Simulation summary

formula	symmetry	case	measured	theory	remark	result
ordered CuIn0.75Ga0.25O2	#10	uniaxially strained by +3% along [100]	-	DFT (r2SCAN)	doubtful	hole mass (harmonic mean over directions) 2.794 m_e
W2SeO9	#65	-	-	DFT (PBE)	-	energy of formation -1.42 eV/atom
NaS (sodium sulfide)	#194	-	Na2S2 (P-62m): formation enthalpy = -94.9 kcal/mol (298 K)	DFT (LDA)	-	energy of formation -0.29 eV/atom
ScIn3O6 (scandium indium oxide)	#146	uniaxially strained by +2% along [11-20]	-	DFT (LDA)	doubtful	hole mass (harmonic mean over directions) 1.843 m_e
Pb2BiTaO6 (lead bismuth tantalum oxide)	#87	-	-	DFT (LDA)	-	mean electron mass 0.38 m_e
Cs2AgCrCl6 (cesium silver chromium chloride)	#164	-	-	DFT (PBE)	-	bulk modulus 9 GPa
FeInO3 (iron indium oxide)	#155	-	-	hybrid DFT (HSE06)	not the ground state	theoretical band gap 3.17 eV
AlIn5N6 (aluminum indium nitride)	#157	-	-	HSE06@PBE	-	theoretical band gap 1.05 eV
ordered InP0.8Sb0.2	#160	(0001)-plane biaxial strain: -3%, cell clamped out of plane	-	DFT (PBEsol)	-	energy relative to the unstrained cell 23.59 meV/atom; mean in-plane stress, positive in tension -4.935 GPa
RbK2Mn2F7 (rubidium potassium manganese fluoride)	#139	-	-	PBE+U	-	energy of formation -3.02 eV/atom
GeInSb3S7	#156	-	-	rVV10	-	density 4.473 g/cm³; mean distance to the nearest neighbour 2.706 Å; lattice constant a 3.941 Å; lattice constant c 21.45 Å; mean distance from the In site to its 6 nearest neighbours 2.727 Å
ordered Sn0.75Ge0.25S0.25Se0.5Te0.25	-	sheet	-	DFT (PBE)	-	mean distance to the nearest neighbour 2.670 Å; height between the outermost atoms 3.086 Å; lattice constant a 4.224 Å; lattice constant b 8.770 Å; mean distance from the Sn site to its 5 nearest neighbours 3.027 Å